Simulation summary

[rev-vdW-DF2] Si in place of one Al atom 4.2 Å below the Al/Ni-terminated NiAl(110) surface: Si height above the topmost atoms of the clean surface = -4.18 Å, Δr(Si) relative to the lattice site = 0.02 Å, shortest Si–Ni distance = 2.40 Å, shortest Si–Al distance = 2.89 Å, Bader charge on Si = 0.22 e, maximum host-atom displacement = 0.10 Å
[rev-vdW-DF2] Co/Si-terminated CoSi(100) with one Co atom 0.1 Å below the surface replaced by Si (remark: run without spin, though it may be magnetic): Si height above the topmost atoms of the clean surface = 0.13 Å, Δr(Si) relative to the lattice site = 0.27 Å, d(Si–nearest Si) = 2.38 Å, shortest Si–Co distance = 2.50 Å, Bader charge on Si = -0.05 e, maximum host-atom displacement = 0.24 Å